Calculated properties

compound & system & theory & remark & initial-state O 1s binding-energy shift (relative to its element's mean in the defect-free film) [eV] & initial-state O 1s binding-energy shift (relative to the same atom without the defect) [eV] \\
\hline
low-density a-InGaZnO4 model with ρ = 5.24 g·cm⁻³ & O atom (bonded to 3 In; 3.32 Å from the defect) at interstitial H (charge +1; as a hydroxyl; nearest metals Ga at 2.5 Å, Zn at 2.7 Å, In at 2.9 Å, Ga at 3.0 Å and In at 3.0 Å) & r²SCAN & not checked against measurements; a learned potential made the glass; without the cell's charged background, about 0.2 eV higher per unit of positive charge; with the core hole its sign may differ & 0.22 & 0.17 \\